Computed values

- MgAuGa (F4̄3m), 197Au nuclear gamma resonance (NGR) spectrum: r2SCAN Au quadrupole splitting 0.00 mm/s
- TiPtAuAl (F4̄3m), 197Au nuclear gamma resonance (NGR) spectrum: r2SCAN Au quadrupole splitting 0.00 mm/s